Simulation summary

Crystal & Symmetry & Case & Method & Remark & Result \\
\hline
bare α-Al2O3(1-102) & - & ordered monolayer of the amine C8H19N (R-NH2 → RNH2*, R = octyl), 4.11 molecules per nm², 1 per cell & rev-vdW-DF2 & this kind of calculation missed its lab check & height of the monolayer's topmost atom above that of the uncoated surface, excluding hydrogen atoms 8.6 Å \\
vacancy on the Si site near the interface of SiO₂ and relaxed Si₀.₇₅Ge₀.₂₅ (001) & - & 7.9 Å into the Si0.75Ge0.25 from interface 1, at a site bonded to 1 Ge + 3 Si & HISS & one site in one model; the defect moves or rebonds away from this site; the same calculation in HSE06 missed its lab check & (0/-1) charge transition level above the VBM of Si₀.₇₅Ge₀.₂₅ 0.58 eV; (-1/-2) charge transition level above the VBM of Si₀.₇₅Ge₀.₂₅ 1.05 eV \\
amorphous SiC:H dielectric whose H atomic fraction is 42% (represented by Si₄₀C₄₄H₆₀) & - & one He atom, at one cell's bottleneck, in a ring of 13 Si and 13 C atoms, centred 1.23 Å from the nearest atom of the undisturbed glass, closest contact He to H 1.78 Å, at the transition state & r2SCAN+rVV10 & the glass is a bond-switching model & helium partial charge from Bader analysis -0.03 e; largest shift in position of a host atom 0.69 Å; glass strain energy 0.28 eV \\
single W adatom on the Al(111) surface whose outermost layer is one-quarter Mn & - & - & RPBE & not checked against measurements; the search for paths was incomplete; a lower site may have been missed; the adatom is metastable, as it's lower once it enters or rearranges the surface; the adatom is partly embedded, or the surface buckles under it; the added element's arrangement is assumed & lowest hopping diffusion barrier 2.525 eV; Ea for exchange with a surface atom 0.306 eV \\
In-Ga-Zn oxide (amorphous, 2:1:2 metal atomic ratio) & - & In atom (bonded to 6 O; 2.22 Å from the defect) at an O vacancy holding one H (charge +1; as H on metal; the missing O was bonded to 3 In and 1 Zn; nearest metals In at 1.8 Å, Zn at 2.0 Å, In at 2.2 Å, Ga at 3.5 Å and Zn at 3.7 Å) & DFT-r2SCAN & such values missed their lab check, which had only other elements; a learned potential made the glass; includes a lasting rearrangement of the glass & ¹¹⁵In NMR quadrupolar coupling parameter C_Q -150 MHz; EFG tensor asymmetry 0.73 \\
aluminium nitride & - & silver dopant on an aluminum site, charge +1, spin 3/2, about C3v symmetry, nucleus: N with 4 Al at 1.87 to 1.90 Å, 4.8 Å from the atom with the most spin, mean of 6 alike & DD-PBE0 on HSE06 geometries & - & isotropic hyperfine parameter A_iso of ¹⁴N 0.75 MHz; dipolar hyperfine coupling T of ¹⁴N (A∥ = A_iso + 2T) 0.65 MHz; ¹⁴N quadrupole coupling constant e²qQ/h -0.06 MHz; spin density integrated over the atom's Voronoi cell 0.032 electrons \\
transition state of the gas-phase reaction Ru(cyclo[CHCHCHCHN])(EtCp) + Si(NH2)4 → Ru(cyclo[CHCHCHCHN])(NH2) + Si(NH2)3(cyclo[C(CH2CH3)CHCHCHCH]) & - & singlet path, step 2 of 2; second reactant: a molecular model of an amino group; surface modeled: silicon nitride & ωB97X-D3(BJ) & - & r(Ru–C) of the scissile bond 2.14 Å; Ru–C Mayer BO (bond cleaved in the reaction) 1.31; r(Si–N) of the scissile bond 2.79 Å; Si–N Mayer BO (bond cleaved in the reaction) 0.11; Ru–N distance (bond formed in the reaction) 2.06 Å; Ru–N Mayer BO (bond made in the reaction) 0.76 \\
gaseous WHEt5 & - & name: pentaethylhydridotungsten & ωB97M-V without VV10//ωB97X-D3(BJ) & not checked against measurements & isotropic static electronic polarizability 26.6 Å^3 \\
SiH₄ on the Si-terminated CoSi₂(111) surface bearing 1.3 N,N′-diisopropylacetamidinate ligands per nm² & - & 1.49 nm² cell, iPr-amd: N,N'-diisopropylacetamidinate & rev-vdW-DF2 & - & Si–H bond length in the adsorbate 1.49 Å \\
α-quartz silicon(IV) oxide & P3₂21 & tin–aluminum defect pair (Sn_{Si}–Al_{Si}), net spin 1 μB at charge 0 and 0 μB at charge -1 & HISS & the pair isn't bound at some charges; such barriers missed their lab check, and real ones can be far lower & nonradiative hole capture barrier in the Marcus approximation, charge state -1 before capture 0.09 eV \\
In-Ga-Zn oxide (amorphous, 1:3:2 metal atomic ratio) & - & O atom (bonded to 1 In, 1 Ga and 1 Zn; 3.26 Å from the defect) at interstitial H (charge +1; as a hydroxyl; nearest metals Zn at 2.3 Å, In at 2.6 Å, Ga at 2.8 Å, Zn at 2.9 Å and Ga at 2.9 Å) & DFT-r2SCAN & such values missed their lab check; a learned potential made the glass; includes a lasting rearrangement of the glass & ¹⁷O C_Q 4.11 MHz; EFG tensor asymmetry 0.48 \\
protonolysis reaction MoBr₄ + HN(CH₃)₂ → Mo(N(CH₃)₂)Br₃ + HBr in the gas phase & - & - & ωB97X-D3(BJ) & - & S(products) − S(reactants) at 298 K and 1 bar -2.5 J/(mol K); zero-point energy difference (products minus reactants) -13.5 kJ/mol \\
m-hafnium(IV) oxide & - & strontium–sulfur defect pair (Sr_{Hf}–S_{O}), charge +1, spin 1/2, on the O site with 3 Hf at a mean 2.08 Å, about C1 symmetry, nucleus: O with 1 S at 1.66 Å, 2 Hf at 2.19 to 2.25 Å and 1 Sr at 2.46 Å, 1.66 Å from the atom with the most spin & DFT-HSE06 & this charge is never the stable one & ¹⁷O principal hyperfine coupling constant (smallest in magnitude) -0.85 MHz; oxygen-17 hyperfine interaction tensor eigenvalue with the middle absolute value 3.24 MHz; principal component of A(¹⁷O) with the largest absolute value -73.5 MHz; core spin-polarisation contribution to A_iso(¹⁷O) 19.1 MHz \\
shorted capacitor of wurtzite Al0.67Sc0.33N (0001) on Pt(111) and under Ti(0001) & - & 8 cation planes thick, ordered alloy with zigzag chains of the rarer cation, fcc Pt and hcp Ti strained to fit the film, single domain, polarized toward the top interface & spin-polarized r2SCAN+rVV10 on geometries relaxed without spin & the same calculation in HSE06 missed its lab check; an electrode reconstructed; an interface reacted & Φn (P pointing away from the interface) 1.51 eV; φBn at the interface where P points from the film into the electrode 0.87 eV; φBp at the interface where P points from the electrode into the film 1.47 eV; Φp (P pointing toward the interface) 2.11 eV \\
gaseous ZnCl(OEt) & - & name: chloro(ethoxo)zinc & binary-encounter-Bethe (BEB) theory on G0W0 levels//ωB97X-D3(BJ) & not checked against measurements & kiz (Maxwellian, Te = 2 eV) 2.3e-16 m³/s; kiz (Maxwellian, Te = 3 eV) 2.2e-15 m³/s; kiz (Maxwellian, Te = 5 eV) 1.5e-14 m³/s; kiz (Maxwellian, Te = 10 eV) 8.6e-14 m³/s \\
the reaction CH3CHCHC(CH3)O* → CH3CCHC(CH3)O* + H* on Al/Ru-terminated RuAl(110) & - & - & harmonic transition-state theory on RPBE//rev-vdW-DF2 & - & log10 of the forward rate constant in s⁻¹ at 200 °C 7.6; log10 of the forward rate constant in s⁻¹ at 300 °C 8.7; log10 of the forward rate constant in s⁻¹ at 400 °C 9.4; log10 of the site-normalized backward rate constant in s⁻¹ at unit coverages, 300 °C 8.1; log10 of the fraction of gas-phase collisions with the surface that lead to reaction at 300 °C -3.5 \\
rutile titanium(IV) oxide & P4₂/mnm & iridium dopant on a titanium site, charge +1, spin 1, about D2h symmetry, nucleus: Ir with 6 O at 1.91 to 1.97 Å, part of the defect and with the most spin & r2SCAN on HSE06 geometries & - & spin density integrated over the atom's Voronoi cell 1.072 electrons \\
amorphous Ga-Zn-O with Ga:Zn = 1:5 & - & O atom (neighbours Zn at 1.95 Å (which has 4 O), Zn at 1.97 Å (4 O), Zn at 1.99 Å (4 O), Zn at 2.01 Å (4 O); 2.16 Å from the defect) at an O vacancy (charge +2; the missing O was bonded to 4 Zn; nearest metals Zn at 2.1 Å, Zn at 2.4 Å, Zn at 2.5 Å, Zn at 2.5 Å and Zn at 3.0 Å), 1 eV broadening, energy scale calibrated to ZnO's measured peak & r2SCAN with half a core hole & not checked against measurements; a learned potential made the glass & maximum cross-section σ_max of the 1st of 3 O K-edge absorption peaks 1.12 Mb; X-ray absorption cross-section σ at the 2nd of 3 O K-edge peaks 0.94 Mb; σ_peak (O K-edge XAS, peak 3 of 3) 0.56 Mb \\
substrate-free Hf₀.₅Zr₀.₅O₂ film 8 cation layers thick, cut parallel to the (100) plane of the tetragonal P42/nmc crystal & - & indexed on a 3.6 × 3.6 × 5.2 Å cell, Hf and Zr in alternate planes, with 1 HCl taken up on each face per 37 Å² cell & r2SCAN+rVV10 & not checked against measurements; sensitive to the arrangement of H; the k-mesh can miss a band edge & depth of the bulk conduction band minimum below the mean vacuum level of the two faces 3.35 eV \\
pristine (-111) facet of m-ZrO₂ & - & Br atom (in Br3Si; bonded to Si; one of 2 alike) of reacted SiBr4 (split into Br3Si (on O and Zr) and Br (on Zr)), coverage 0.75 per nm² & PBEsol ΔSCF on r2SCAN+rVV10 geometries & not checked against measurements; other products may be lower & Br 3d5/2 BE shift (reference: Br attached to Si in SiBr₄ vapor) -0.80 eV \\
the gas-phase ion-pair formation e⁻ + W(CO)4(NMe3) → W(CO)3(NMe3)⁻ + CO⁺ + e⁻ & - & - & ωB97M-V//ωB97X-D3(BJ) & not checked against measurements & thermochemical threshold at 0 K 15.17 eV \\
reaction AlH3(N(CH3)3)* → AlH2(N(CH3)3)* + H* on Ru(0001) precovered with 3.1 Me-amd per nm² & - & 1.59 nm² cell, Me-amd: N,N'-dimethylacetamidinate & r2SCAN+rVV10//rev-vdW-DF2 & the same calculation in rev-vdW-DF2 missed its lab check on clean surfaces' barriers & activation energy from the adsorbed reactant 0.18 eV; transition-state energy referenced to the vapor-phase reactant -2.70 eV \\
the reaction NH2NH* → NH2* + NH* on Pt(111) & - & - & rev-vdW-DF2 & not checked against measurements & reaction energy for separately adsorbed reactants and products -0.77 eV \\
single Ca atom on free-standing ML 1H-MoSe₂ with a pair of nearest-neighbour vacant Se columns & - & - & HSE06+rVV10 on r2SCAN+rVV10 geometries & not checked against measurements; assumes that the spin changes freely; leaving the opening costs more & energy barrier for passing through the monolayer from the landing site 0.98 eV \\
bare TiN(100) & - & band of the Ti-N stretch of N bonded to Mo and five Ti (one mode per cell) at the reacting site after the step MoO2Cl2 → MoO2Cl* + Cl*, 1.2 nm² cell & r2SCAN+rVV10 & such values missed their lab check in r2SCAN+rVV10; the product may have lower forms & wave number (harmonic) 448 cm⁻¹ \\
KNbO₃ (perovskite) & - & (111) film at -2% biaxial strain, space group R3m, pseudocubic axes a ≤ b ≤ c & DFT (LDA) & the same calculation in PBEsol on the r2SCAN+rVV10 structure missed its lab check & optical dielectric constant along the a axis 5.94; clamped-ion permittivity along the b axis 5.94; optical permittivity ε∞ along c 5.94 \\
amorphous InGaZnO4 (cooled at 3 K/ps) & - & O atom (bonded to 2 In and 2 Zn; 3.20 Å from the defect) at interstitial H (charge +1; as a hydroxyl; nearest metals Ga at 2.2 Å, Zn at 2.4 Å, Zn at 2.4 Å, Zn at 2.5 Å and In at 2.7 Å) & HSE06 on r2SCAN geometries & such values missed their lab check; a learned potential made the glass & ¹⁷O C_Q 2.54 MHz \\
amorphous In-Ga-O with In:Ga = 1:5 & - & O atom (bonded to 3 Ga; 3.05 Å from the defect) at an O vacancy holding one H (charge +1; as H on metal; the missing O was bonded to 3 Ga; nearest metals Ga at 1.5 Å, Ga at 1.9 Å, Ga at 3.4 Å, Ga at 3.6 Å and Ga at 3.6 Å) & DFT-r2SCAN & such values missed their lab check; a learned potential made the glass; includes a lasting rearrangement of the glass & ¹⁷O C_Q 5.96 MHz; EFG tensor asymmetry 0.14 \\
Si(100)-(2×1) passivated with one Cl per dimer atom (two per dimer) & - & etch step (*Si)2(*SiCl)SiCl + Br(g) → Si-Br-Si, with the radical bridging the two atoms whose bond has parted (Br• breaking the Si-Si dimer bond), 1.18 nm² cell & RPBE//r2SCAN+rVV10 & r2SCAN+rVV10 missed its lab check on barriers; a barrierless path may exist; other bonds change too; semilocal DFT tends to lower or remove radicals' barriers; the path was followed in a higher electronic state; the saddle covers only part of the step; without the halogen atom's spin-orbit coupling & energy of the TS referenced to the separated reactants 0.51 eV \\
reaction [Ge(H₂O)₄]²⁺ + H₃SiO₄⁻ ⇌ [Ge(H₃SiO₄)(H₂O)₃]⁺ + H₂O in aqueous solution & - & ligand, in any protonation state: silicate & ωB97M-V/C-PCM//B3LYP-D4 with no outer waters & the same calculation in ωB97M-V/SMD missed its lab check & log K for binding at 25 °C 33.6 \\
NH₂/NH-terminated β-Si₃N₄(0001) (6.0 NH₂ nm⁻², 6.0 NH nm⁻²) & - & reaction N-H* + Co(iPr-amd)2 → N-Co(iPr-amd)* + HiPr-amd (first ligand exchange; iPr-amd = N,N'-diisopropylacetamidinato), 1.50 nm² cell & transition-state theory on HSE06-D3(BJ)//r2SCAN+rVV10 & r2SCAN+rVV10 missed its lab check on barriers; a higher saddle may lie on the way; the products lie above the transition state & log10 k (s⁻¹) for barrier crossing from the adsorbed state, 100 °C 5.8; log10 k (s⁻¹) for barrier crossing from the adsorbed state, 200 °C 7.1; log10 k (s⁻¹) for barrier crossing from the adsorbed state, 300 °C 8.0; log10 k (s⁻¹) for barrier crossing from the adsorbed state, 400 °C 8.6 \\
amorphous In-Ga-Zn oxide (In:Ga:Zn = 1:4:1) & - & Ga atom (bonded to 4 O; 3.53 Å from the defect) at interstitial H (charge +1; as a hydroxyl; nearest metals Ga at 2.4 Å, In at 2.7 Å, Ga at 3.0 Å, Zn at 3.1 Å and Ga at 3.4 Å) & DFT-r2SCAN & not checked against measurements; a learned potential made the glass; without the cell's charged background, about 0.2 eV higher per unit of positive charge; with the core hole its sign may differ & ΔEB(Ga 1s, initial state) with respect to the pristine-film Ga average -0.04 eV; Ga 1s binding energy shift in the initial-state approximation, relative to the same atom without the defect 0.07 eV \\